Mo migration by the interstitial mechanism in VN (P-6m2) was studied in optB86b-vdW on r²SCAN geometries (remark: not checked against measurements), where its energy of the true interstitial relative to the lowest-energy configuration, in which it occupies a host site equals 1.68 eV.

Within optB86b-vdW on r²SCAN geometries, diffusion of interstitial Ni in TaB₂ (P6/mmm, #191) (remark: not checked against measurements) is found to have an energy of the true interstitial relative to the lowest-energy configuration, in which it occupies a host site of 2.72 eV.

Within PBEsol on r²SCAN geometries, diffusion of interstitial Ge in NbB₂ (P6/mmm, #191) (remark: not checked against measurements) is found to have an energy of the true interstitial relative to the lowest-energy configuration, in which it occupies a host site of 3.16 eV.

Diffusion of interstitial Ta in HfB₂ (P6/mmm, #191) was studied in DFT-r2SCAN (remark: not checked against measurements), where its energy of the true interstitial relative to the lowest-energy configuration, in which it occupies a host site equals 0.00 eV.

Within optB86b-vdW on r²SCAN geometries, diffusion of interstitial Si in TiTaN₂ (I4₁/amd, #141) (atomically ordered alloy) (remark: not checked against measurements) is found to have an energy of the true interstitial relative to the lowest-energy configuration, in which it occupies a host site of 0.15 eV.